Formula; Space group; Case; Method; Remark; Result
gas-phase reaction ZnCl2 + H2S → ZnCl(SH) + HCl; -; -; CCSD(T)//PBE0-D3(BJ); "not checked against measurements; the barrier from the reactants' complex may be much higher"; apparent enthalpy barrier of the single step at 298 K, relative to infinitely separated reactants 30.9 kJ mol⁻¹
a-InGaZnO₄ obtained at a quenching rate of 270 K ps⁻¹; -; "O atom (bonded to 2 In and 1 Ga; 2.74 Å from the defect) at an O vacancy holding one H (charge -1; as H on metal; the missing O was bonded to 2 In and 2 Ga; nearest metals Ga at 2.1 Å, In at 2.4 Å, Ga at 2.4 Å, In at 2.8 Å and In at 3.2 Å)"; r2SCAN meta-GGA; "not checked against measurements; a learned potential made the glass; it may ionize in a larger cell; metals trap two of the electrons, and in HSE06 such forms are almost never as stable as charge +1; includes a lasting rearrangement of the glass; without the cell's charged background, about 0.2 eV higher per unit of positive charge; with the core hole its sign may differ"; "O 1s binding energy shift without final-state effects, relative to the O average in the defect-free film -0.57 eV; defect-induced initial-state shift in the O 1s binding energy of the same atom -0.53 eV"
organosilicate glass (SiCOH) with CH3/Si = 1/3 (Si₃₀C₁₀O₅₅H₃₀ model); -; reaction Si-O + H2 → Si-H + H-O of one molecule with one Si-O bond, one bond chosen as representative, 1.61 Å long, coordination 4 O at the attacked Si and 2 Si at the leaving O, angle at that O 132°; r2SCAN+rVV10; "not checked against measurements; the glass is a bond-switching model"; reactant complex energy with respect to the isolated molecule and the empty glass -0.09 eV
bond-breaking step HCOOH* → HCOO* + H* on fluorine-precovered iridium (111), 11.6 F nm⁻²; -; 1.03 nm² surface supercell; harmonic transition-state theory on r2SCAN+rVV10//rev-vdW-DF2; "the same calculation in rev-vdW-DF2 missed its lab check on clean surfaces' barriers; the barrier may be too high, as the path starts above the reactants' lowest state; any barrier to entering the layer is left out"; log10 of the reactive sticking coefficient at 300 °C, neglecting site blocking by the layer 0.0
free pair of neutral gallium and selenium atoms; -; lowest electronic state found, head-on collision, vs. center-of-mass energy; scalar-relativistic Hartree-Fock; not checked against measurements; "closest-approach distance at 1000 eV 0.588 Å; closest-approach distance at 3000 eV 0.4095 Å"
CH₃CO* dissociation into CH₃* and CO* on W(110); -; -; harmonic transition-state theory on r2SCAN+rVV10//rev-vdW-DF2; the same calculation in rev-vdW-DF2 missed its lab check on barriers; "200 °C forward rate constant, log10(k/s⁻¹) -2.1; 300 °C forward rate constant, log10(k/s⁻¹) 0.6; 400 °C forward rate constant, log10(k/s⁻¹) 2.5; common logarithm of the rate constant of the back reaction in s⁻¹ per site, at 300 °C and unit coverages -1.4"
Al-site P at the [001] symmetric tilt Σ5 (210) boundary in the L1₂ intermetallic Al₃Sc; -; Γ = 1/1.12 atoms/nm²; DFT (PBEsol); not checked against measurements; ΔW_sep per solute atom (Rice-Wang), as-cleaved solute site, negative for embrittlement -0.17 eV
Al(CH₃) + H → Al + CH₄ (all species adsorbed on Cu(111)); -; -; rev-vdW-DF2; this method missed its lab check; ΔE‡ from the separately adsorbed reactants 1.79 eV
(2×1) Si₀.₅Ge₀.₅(100) with one chlorine atom chemisorbed on each atom of the surface dimers; -; "etch step (*Ge)2SiCl2 + HCl(g) → (*Ge)SiCl3 + *GeH (HCl breaking the Si-Ge back bond; once the site has reacted with 1 Cl2), central Si with r(Si–Cl) = 2.03, 2.09 Å and r(Si–Ge) = 2.37, 2.43 Å before reaction, scissile bond 2.37 Å, A_cell = 1.22 nm²"; transition-state theory on RPBE//r2SCAN+rVV10; "r2SCAN+rVV10 missed its lab check on barriers; a lower path may exist; includes the strain of a crowded layer; one random arrangement of the alloy; other bonds change too"; "log10 reaction rate (s⁻¹ per free site, from gas, 1 Torr, 25 °C) -33.3; log10 reaction rate (s⁻¹ per free site, from gas, 1 Torr, 250 °C) -18.1; log10 reaction rate (s⁻¹ per free site, from gas, 1 Torr, 600 °C) -9.8"
P substituting for Al at the metastable form of the coincidence interface of IrAl(110) with O-terminated α-quartz SiO2(0001); -; substituting for Al 1.5 Å from the interface plane, one solute atom per 1.27 nm², matched at 10:6 surface cells, rotated by 0°, SiO2 strained by 1.4% and -0.6%; r2SCAN meta-GGA; "not checked against measurements; an idealized interface, with no sites tried inside the SiO2; the partner has distorted; the clean interface may be only metastable; the host has moments that may be an artifact"; ΔE_seg from a substitutional site in bulk IrAl (negative = attractive) -2.82 eV
gaseous SiMe(OH); -; name: hydroxo(methyl)silicon; PBE0-D3(BJ)//ωB97X-D3(BJ); not checked against measurements; "vertical ionization energy 8.41 eV; IP_ad 8.01 eV"
aqueous cleavage of the Si-N bond of SiF3-NHSiH3 (a cluster model of silicon nitride) by water (helped by NH4⁺); -; 3 added explicit waters, c(etchant) = 1 mol/L, along the associative path; PBE0-D3(BJ)/SMD//B3LYP-D4; "this method missed its lab check; no saddle was found, so a constrained structure stands in for it"; G_rel of the 4th TS (Si–N bond-breaking step, 25 °C, separated reactants as reference) 4.0 kJ mol⁻¹
V_O filled by one H in amorphous Ga-Zn-O, Ga:Zn = 1:2; -; site-averaged; r2SCAN meta-GGA; "a learned potential made the glass; not checked against measurements"; "lowest single-hop barrier from metal-bound H to hydroxyl, charge state +1 1.27 eV; easiest single-hop barrier for hydrogen migration among the metal cations, charge state +1 1.78 eV"
electron-impact ion-pair formation from gas-phase ZrBr₃ giving ZrBr₂⁺ and Br⁻; -; -; B2GP-PLYP-D3(BJ)//ωB97X-D3(BJ); not checked against measurements; thermochemical threshold at 0 K 8.52 eV
free-standing 2H-MoTe₂ monolayer with an O interstitial inside the layer; -; -; dielectric-dependent range-separated hybrid r2SCAN; such values missed their lab check; "(0/1+) charge transition level above the VBM 0.14 eV; (0/1+) charge transition level below the CBM 1.76 eV; vacuum-aligned ε(+1/0) -5.26 eV"
protolytic elimination of H₂ from SiH₄ + HCl to form SiH₃Cl in the gas phase; -; -; PW6B95-D3(BJ)//ωB97X-D3(BJ); the same calculation in ωB97M-V missed its lab check on activation energies; enthalpy of activation at 298 K (singlet pathway, from separated reactants) 147.6 kJ mol⁻¹
amorphous In₂O₃; -; "O atom (bonded to 3 In; 3.14 Å from the defect) at interstitial H (charge -1; as a hydroxyl; nearest metals In at 2.7 Å, In at 2.9 Å, In at 2.9 Å, In at 3.0 Å and In at 3.2 Å)"; r2SCAN meta-GGA; "not checked against measurements; a learned potential made the glass; the structure isn't a minimum in HSE06; it may ionize in a larger cell; metals trap two of the electrons, and in HSE06 such forms are almost never as stable as charge +1; includes a lasting rearrangement of the glass; without the cell's charged background, about 0.2 eV higher per unit of positive charge; with the core hole its sign may differ"; "O 1s binding energy shift without final-state effects, relative to the O average in the defect-free film -0.12 eV; defect-induced initial-state shift in the O 1s binding energy of the same atom 0.03 eV"
gaseous WF4(NH2); -; name: amidotetrafluorotungsten; ωB97X-D3(BJ); -; largest F–W–N bond angle 112 degrees
amorphous Si₃N₄ film surface with NH₂ and NH site densities of 4.3 and 4.3 nm⁻², respectively; -; "reaction N-H* + MoO2Cl2 → N-MoO2Cl* + HCl at a full inhibitor layer of benzoic acid (bound by PhCOOH + NH2* → C7H5O2* + NH3; 4.3 per nm²), 1.16 nm² surface unit cell"; optB88-vdW//r2SCAN+rVV10; "not checked against measurements; its edge-sharing tetrahedra may be unusually reactive; one patch of a glass that a learned potential made; the slab has a lower form"; overall energy change of reaction from isolated reactants to isolated products 1.60 eV
monoclinic HfO2; P21/c; C on O's site next to N on O's site, charge +2, spin 1/2, on the O site with 3 Hf at a mean 2.08 Å and the O site with 3 Hf at a mean 2.08 Å, about C1 symmetry, nucleus: N with 1 C at 1.24 Å and 3 Hf at 2.25 to 2.63 Å, part of the defect, 1.24 Å from the atom with the most spin; HSE06 hybrid DFT; -; "nitrogen-14 hyperfine interaction tensor eigenvalue closest to zero -9.46 MHz; nitrogen-14 hyperfine interaction tensor eigenvalue with the middle absolute value -11.2 MHz; largest-magnitude principal component of the nitrogen-14 hyperfine interaction 22.3 MHz; core-polarization contribution to the ¹⁴N isotropic hyperfine coupling constant -9.59 MHz"
OH-terminated amorphous TiO₂ (4.1 OH nm⁻²); -; "reaction [C5H5N]H* + Hf(NMe2)4 → [C5H5N]Hf(NMe2)3* + HNMe2 (Hf(NMe2)4 = tetrakis(dimethylamido)hafnium) at a full inhibitor layer of pyridine (bound by pyridine + H* → C5H6N*; 1.4 per nm²), 1.46 nm² supercell, gas pressure 10 Pa"; transition-state theory on r2SCAN+rVV10; "not checked against measurements; a lower path may exist; from a constrained structure, not a true saddle; one patch of a glass that a learned potential made; the reference layer relaxed to a lower form; the top may be a constrained point on the way into the layer; with estimated vibrations"; "log10 of the frequency factor for reaction of the adsorbed molecule in s⁻¹ at 250 °C 15.9; decadic logarithm of the rate coefficient in s⁻¹ for reaction out of the adsorbed state at 250 °C 3.2"
gas-phase reaction ZrCl3(OSiMe3) → ZrCl3 + OSiMe3; -; -; a collision-limit estimate on ωB97M(2)//PBE0-D3(BJ); not checked against measurements; "log10 of the upper limit to the high-pressure-limit rate constant (s⁻¹) at 200 °C -43.2; log10 of the upper limit to the high-pressure-limit rate constant (s⁻¹) at 300 °C -32.2; log10 of the upper limit to the high-pressure-limit rate constant (s⁻¹) at 400 °C -24.6"
Pt; Fm3̄m, #225; Ge_Pt at the (111) intrinsic stacking fault; r2SCAN meta-GGA; "not checked against measurements; a lower structure may be missing; may be too low, as whole planes slid"; E_seg at the site nearest the fault plane, negative for binding -0.820 eV
reaction Co(iPr-dad)* → Co* + iPr-dad* on Si-terminated CoSi2(111); -; iPr-dad: 1,4-diisopropyl-1,4-diazabutadiene; harmonic transition-state theory on RPBE//rev-vdW-DF2; "the saddle has no imaginary mode on a rigid slab; the surface itself rearranges; a much lower path may exist; DFT didn't follow the whole path"; "200 °C forward rate constant, log10(k/s⁻¹) -1.0; 300 °C forward rate constant, log10(k/s⁻¹) 1.4; 400 °C forward rate constant, log10(k/s⁻¹) 3.1; common logarithm of the rate constant of the back reaction in s⁻¹ per site, at 300 °C and unit coverages 4.2"
[CoF₃(OH)]2− in water; -; tetrahedral, quartet; B3LYP-D4/C-PCM with no outer waters; -; "shortest Co–F bond distance 1.957 Å; longest Co–F bond length 1.967 Å; Co–O(hydroxo) bond length 1.961 Å"
free pair of neutral silver and cadmium atoms; -; different orbitals for different spins, lowest state found; scalar-relativistic r2SCAN; -; "N_α − N_β at R = 1.4 Å 1; N_α − N_β at R = 1.5 Å 1; N_α − N_β at R = 1.6 Å 1; N_α − N_β at R = 1.8 Å 1; N_α − N_β at R = 2 Å 1; N_α − N_β at R = 2.2 Å 1"
reaction [RuO(H₂O)₅]²⁺ ⇌ [Ru(OH)₃(H₂O)₃]⁺ + H⁺ in aqueous solution; -; -; r2SCAN-D4/SMD//B3LYP-D4 with no outer waters and a literature proton hydration energy; "the same calculation in ωB97M-V/SMD missed its lab check; the method's mean absolute error on like measurements is 4.0 log units"; acidity constant pK_a at 25 °C -5.8
TiSi₂; Fddd, #70; Pt in solid solution, chemical-potential range limited by precipitation of the pure elements or by vacancies forming spontaneously, without other compounds as competing phases; RPBE on r2SCAN geometries; not checked against measurements; "equilibrium activation energy for diffusion by the interstitial mechanism, relative to its most stable site (Ti-rich limit) 2.77 eV; equilibrium activation energy for diffusion by the interstitial mechanism, relative to its most stable site (Si-rich limit) 2.98 eV"
Ge–H bond scission by HF₂⁻(aq) in the GeH(GeH₃)₂-H cluster model of germanium; -; 1 further explicit water, etchant at 1 mol/L, direct path with no adduct; PBE0-D3(BJ)/SMD//B3LYP-D4; "this method missed its lab check; the change with temperature is unreliable; with so few waters the separated reactants lie too high, so the etchant seems too reactive; ωB97M-V's barriers for Ge and SiGe are far above those from measured etch rates"; log10 of the per-bond transition state theory rate in s⁻¹ at 80 °C in 1 M etchant -8.2
gas-phase dissociation Mo(CO)4(CNMe) → Mo(CO)3(CNMe) + CO; -; CNMe: methyl isocyanide; ωB97M-V//ωB97X-D3(BJ); not checked against measurements; D_0 1.50 eV
hexagonal WC; P6̄m2, #187; r2SCAN-relaxed structure; r2SCAN meta-GGA; -; "ρ₀λ product along a (constant mean free path approximation) 26.7 ×10⁻¹⁶ Ω m²; product of bulk resistivity and electron mean free path for current along c, with constant mean free path 31.4 ×10⁻¹⁶ Ω m²; ρ_0λ from the directionally averaged conductivity in the constant-mean-free-path approximation 28.1 ×10⁻¹⁶ Ω m²"
aqueous cleavage of the Si-O bond of Si(OH)3-OH by water (helped by H3PO4); -; 3 added explicit waters, c(etchant) = 1 mol/L, along the associative path; LC-ωPBE-D3(BJ)/SMD//B3LYP-D4; "this method missed its lab check; the change with temperature is unreliable"; "log10 of the per-bond transition state theory rate in s⁻¹ at 80 °C in 1 M etchant -0.4; log10 of the per-bond transition state theory rate in s⁻¹ at 160 °C in 1 M etchant 0.1"